Computed values

amorphous In-Ga-Zn oxide (In:Ga:Zn = 2:2:1), 28 In atoms, defect-free, quenched sample 1
functional: r²SCAN
remark: not checked against measurements; a learned potential made the glass
average initial-state In 1s binding energy shift of the 12 atoms coordinated by 5 O, relative to the average over all In atoms: -0.01 eV
average initial-state In 1s binding energy shift of the 15 atoms coordinated by 6 O, relative to the average over all In atoms: -0.01 eV

amorphous InGaZnO4, 24 In atoms, defect-free, quenched sample 1
functional: r²SCAN
remark: not checked against measurements; a learned potential made the glass
average initial-state In 1s binding energy shift of the 16 atoms coordinated by 5 O, relative to the average over all In atoms: 0.01 eV
average initial-state In 1s binding energy shift of the 8 atoms coordinated by 6 O, relative to the average over all In atoms: -0.01 eV

a-InGaO (In:Ga = 1:2), 24 In atoms, defect-free, quenched sample 2
functional: r²SCAN
remark: not checked against measurements; a learned potential made the glass
average initial-state In 1s binding energy shift of the 14 atoms coordinated by 5 O, relative to the average over all In atoms: 0.06 eV
average initial-state In 1s binding energy shift of the 10 atoms coordinated by 6 O, relative to the average over all In atoms: -0.08 eV

a-InZnO (In:Zn = 1:2), 24 In atoms, defect-free, quenched sample 2
functional: r²SCAN
remark: not checked against measurements; a learned potential made the glass
average initial-state In 1s binding energy shift of the 10 atoms coordinated by 5 O, relative to the average over all In atoms: 0.03 eV
average initial-state In 1s binding energy shift of the 12 atoms coordinated by 6 O, relative to the average over all In atoms: -0.07 eV

amorphous In-Ga-Zn-O (In:Ga:Zn = 3:1:2), 36 In atoms, defect-free, quenched sample 7
functional: r²SCAN
remark: not checked against measurements; a learned potential made the glass
average initial-state In 1s binding energy shift of the 13 atoms coordinated by 5 O, relative to the average over all In atoms: 0.18 eV
average initial-state In 1s binding energy shift of the 22 atoms coordinated by 6 O, relative to the average over all In atoms: -0.12 eV

a-InZnO (In:Zn = 1:3), 18 In atoms, defect-free, quenched sample 4
functional: r²SCAN
remark: not checked against measurements; a learned potential made the glass
average initial-state In 1s binding energy shift of the 9 atoms coordinated by 5 O, relative to the average over all In atoms: 0.02 eV
average initial-state In 1s binding energy shift of the 9 atoms coordinated by 6 O, relative to the average over all In atoms: -0.02 eV